Calculated properties

| Compound | Symmetry | Method | Remark | Magnetic moment [μB/atom] |
|---|---|---|---|---|
| Cr2NbC2 | P-3m1 | GGA-PBEsol | - | 0.00 |
| HfZrCo4Si2 | P-6m2 | r2SCAN meta-GGA | - | 0.00 |
| Na6BaI8 | Fm-3m | r2SCAN meta-GGA | - | 0.00 |
| Zr3DyN2 | P63/mmc | r2SCAN meta-GGA | 4f moments left out | 0.00 |
| Al2HfNd | R-3m | r2SCAN meta-GGA | 4f moments left out | 0.02 |
| Sn5Mn8Ti7 | I-4m2 | r2SCAN meta-GGA | - | 0.79 |
| Ti3Te7 | P-3 | r2SCAN+rVV10 | - | 0.00 |
| Al3LaTe6 | P21/c | r2SCAN+rVV10 | - | 0.00 |